| Compound | Symmetry | Case | observed | Method | Remark | Result |
|---|---|---|---|---|---|---|
| ordered Ta0.6Nb0.4C | C2/m, monoclinic | - | - | SevenNet-l3i5 (machine-learned potential) | - | VRH shear modulus G 161.4 GPa; Young's modulus (Voigt–Reuss–Hill average) 413.4 GPa; Voigt-Reuss-Hill Poisson ratio ν_VRH 0.281 |
| Hf3TiC2N2 | P4mm | (110) surface, 4.5 Å film | - | DFT (PBE) | - | surface energy 1.6 J/m2 |
| tungstic oxide | P-421m, tetragonal | O-site N (NO) (next to 1 W), dopant: N, 8.33% | - | r2SCAN meta-GGA | - | total magnetic moment per cell 1 Bohr magnetons |
| Hf2VSe6 | C2/m, monoclinic | sheet, 2L | - | vdW-DF | - | total magnetic moment per atom 0.1 Bohr magnetons per atom |
| aluminium diboride | P6/mmm, hexagonal | - | - | rev-vdW-DF2 | - | density of states within about 0.2 eV of the Fermi energy 0.124 states/eV per atom |
| ordered Sb0.5As1.5In | P-6m2, hexagonal | neutral antisite In on the Sb sublattice (InSb), supercell size: 24 atoms | - | DFT-LDA | - | density of states within about 0.4 eV of the Fermi energy 0.397 states/eV per atom |
| HgCdS2 | P63mc | (10-10) surface, 3.6 Å film | - | PET-OMat-S+D3(BJ) (machine-learned potential) | - | surface energy 0.4 J/m2 |
| In3SbS2Se4 | Cm | As substituting for Se (site 4 of 4), 25% As | - | PBE+D3(BJ) | doubtful | total magnetic moment per cell 0.240 Bohr magnetons; highest spin magnetic moment among all atomic sites 0.042 Bohr magnetons |
| ordered In0.5Ga0.5Se | R3m, rhombohedral | sheet, 4L | - | DFT-LDA | - | calculated Eg^dir 0.494 eV |
| platinum digermanide | - | (010) film, ≈12 Å thick, Ge → Pb substitution at the outermost Ge sites | - | DFT (PBEsol) | - | average nearest-neighbor distance ⟨dNN⟩ 2.525 Å; thickness between the outermost atoms 11.97 Å; separation between a replacement atom and the closest atom in the rest of the thin film 2.836 Å |
| Mg2Pb2SSe3 | P1 | neutral S vacancy (next to 3 Mg and 3 Pb), 32-atom cell, from the pure elements | - | r2SCAN meta-GGA | - | formation energy E_f 2.9 eV |
| Sn2GeSiO8 | Pm | Al substituting for Sn (site 2 of 2), 25% Al | - | SCAN | doubtful | total magnetic moment per cell 0.183 Bohr magnetons; highest spin magnetic moment among all atomic sites 0.092 Bohr magnetons |
| tetratantalum hafnium pentacarbide | C2/m, monoclinic | - | - | PET-MAD-S 1.6 (machine-learned potential) | - | bulk modulus 249 GPa |
| MgAl5 | C2/m | (010) surface, 7.3 Å film | - | DFT (PBEsol) | - | average nearest-neighbor distance ⟨dNN⟩ 2.790 Å; film thickness measured between the outermost atomic centers 6.156 Å; minimum interatomic distance 2.745 Å |
| Co4HfZrSi4 (010) | C2/m, monoclinic | film 7.5 angstroms in thickness | - | DFT (PBE) | - | surface energy 2.6 J/m2 |
| In3AlGa2N6 | Cm | - | - | GFN1-xTB (tight binding) | - | bulk modulus 87 GPa |
| Ni3Fe | - | (111) film, about 8 Å thick, with Pd for the outermost Ni | - | DFT (PBEsol) | doubtful | density of states within about 0.2 eV of the Fermi energy 0.745 states/eV per atom; spin polarization around the Fermi energy -51.65 % |
| monoclinic digallium trisulfide (010) | Cc, monoclinic | film 13.1 angstroms in thickness | bulk Ga2S3 (Cc): band gap = 3.4 eV | HSE06@PBE | - | calculated VBM–CBM gap 2.7 eV |
| YInSc4Al4N10 | P-1 | - | - | PET-OMAD-S (machine-learned potential) | - | volume per atom 11 Å3/atom |
| Ti3IrSi4 | Pmc21 | neutral Ti vacancy (site 3 of 3), 32-atom cell, from the pure elements | - | r2SCAN meta-GGA | doubtful: it includes the strain energy of another functional's geometry | formation energy E_f 2.2 eV |
| CdMnSeTe | Cm, monoclinic | Se-site Sb (SbSe), 1 out of 8 | - | DFT (PBEsol) | - | total magnetic moment per cell 1 Bohr magnetons; highest spin magnetic moment among all atomic sites 3.957 Bohr magnetons |
| CaCuO2 | P4/mmm, tetragonal | - | - | DFT (PBE) | - | density of states within about 0.4 eV of the Fermi energy 0.189 states/eV per atom |
| K4Zn3CdO6 | P1 | - | - | DFT (PBE) | doubtful: it includes the strain energy of another functional's geometry | energy of mixing ΔE_mix (reference states: K2Cd2O3 and K2Zn2O3, both in space group P21/c) 2.902 meV per atom |
| TaPtAs2Br2 | Pm, monoclinic | sheet, 2L | - | PBE+D3(BJ) | - | density of states within about 0.2 eV of the Fermi energy 0.504 states/eV per atom |
| ZrMoTe8 (100) | P422, tetragonal | film 12.9 angstroms in thickness | - | PET-OMAD-S (machine-learned potential) | - | surface energy 0.2 J/m2 |
| ZrSnS4 | P2/m, monoclinic | - | - | DFT-LDA | doubtful: it includes the strain energy of another functional's geometry | enthalpy of formation -1.0 eV/atom |
| orthorhombic platinum monosilicide | Pnma, orthorhombic | - | a = 5.93 Å (oP8, on the paper's own axes), density = 12.4 g/cm³ (300 K) | DFT (PBEsol) | - | cell parameter a 5.585 Å; lattice constant b 3.607 Å; c-axis lattice parameter 5.913 Å; crystal density 12.44 g/cm^3; average nearest-neighbor distance ⟨dNN⟩ 2.421 Å; mean Si–neighbor distance (8 nearest neighbors) 2.603 Å |
| ZnCd3Te2Se2 | Fmm2, orthorhombic | - | - | r2SCAN meta-GGA | - | longitudinal wave velocity of the polycrystalline aggregate 3.546 km/s; polycrystalline transverse sound velocity 1.739 km/s; θD^el 186.7 K |
| 2H-WSe2 | P63/mmc | V substituting for W, under -0.5% of biaxial strain in the (0001) plane, 25% V | - | LDA+U | - | total magnetic moment per cell 1.002 Bohr magnetons; highest spin magnetic moment among all atomic sites 1.271 Bohr magnetons |
| VTaSe4 | P-6m2, hexagonal | neutral vanadium vacancy (Vac_V), supercell size: 24 atoms | - | DFT (PBE) | - | density of states within about 0.4 eV of the Fermi energy 0.672 states/eV per atom |
| NaLi3Cl4 | Pm-3m | - | - | BLYP | doubtful: it includes the strain energy of another functional's geometry | energy of mixing ΔE_mix (reference states: LiCl and NaCl, both in space group Fm-3m) 26.27 meV per atom |
| AgInTe2 | I-42d | (110) surface, 6.8 Å film | - | WC | - | ionisation energy 5.3 eV |